Simulation summary

Calculations on a neutral silicon interstitial in C5Ge2Si7 (Imm2) (28-atom cell) with LDA yield an electronic DOS in a window of about ±0.4 eV centered on the Fermi energy of 0.128 states/eV per atom.

With r2SCAN, we obtain for a scandium-for-strontium substitution (9-fold site) in Ruddlesden–Popper O7Sr3V2 (I4/mmm) (1 in 12) a lattice parameter a of 3.846 Å, a lattice constant c of 20.05 Å, a mean dopant–neighbour distance over the 9 closest atoms of 2.541 Å and a per-atom volume change ΔV/V0 of 0.784 %.

Calculations on a niobium-for-molybdenum substitution (site 1 of 2) in Mo2Se8TaW (Cm) (1 in 4) with rVV10 yield a substitution energy of -0.57 eV.

Calculations on CuGaHf2 (Fm-3m) with vdW-DF-C09 yield an electronic DOS in a window of about ±0.4 eV centered on the Fermi energy of 0.515 states/eV per atom.